Within PBEsol+U+V, FeCO3 in C2/c (element: Fe) is found to have a mean U by linear response of 7.46 eV, a mean V to the ligands by linear response of 0.94 eV and a d share of the valence-band top by PBEsol+U+V of 17 %.